DFT results

PBEsol ΔSCF on HSE06 geometries run on SiO2 on the (0001) and (000-1) surfaces of 4H-SiC, O atom (bonded to 3 Si at 1.74 to 1.81 Å; 4.7 Å from the defect's centre; 5.6 Å into the amorphous SiO2 from the interface at the C face (000-1) of 4H-SiC) at an O vacancy (charge +2; 2.5 Å into the amorphous SiO2 from the interface at the C face (000-1) of 4H-SiC) in a stack (remark: atoms' shifts narrowly missed their lab check; one small model of the interface; atoms move off their sites) finished: O 1s final-state shift, referenced to the mean peak position in the interior of the pristine amorphous SiO2 = -0.38 eV